Cs2CaCdI6, (10-10)-oriented film, ca. 7 Å thick by PBEsol => a 7.190 Å, lattice parameter b 8.256 Å, average nearest-neighbor distance 3.148 Å, geometric thickness (center to center of the outermost atoms) 4.781 Å
monoclinic Mn3Al8CdSi (Cm), dopant pair: middle by PBEsol+DMFT => largest screened d-shell local moment in the paramagnetic phase 1.163 μB, max. d-shell μ_inst 2.216 μB
tetragonal HfAu2 (I4/mmm), neutral Au antisite on the Hf site, supercell of 27 atoms, under hafnium-rich conditions by PBEsol => formation enthalpy 2.42 eV
trigonal La6RhSb2 (P31m), Bi-on-Sb substitution, 1-in-6 replacement by HSE06 (remark: doubtful: it includes the strain energy of another functional's geometry) => ΔE_sub 0.47 eV